Simulation summary

At the LDA level, Cs₂PbSeSO₈ (No. 160) (remark: doubtful: it includes the strain energy of another functional's geometry) shows a Cs₂PbSe₂O₈–Cs₂PbS₂O₈ mixing energy (R3̄m endmembers as reference) of 3.227 meV atom⁻¹.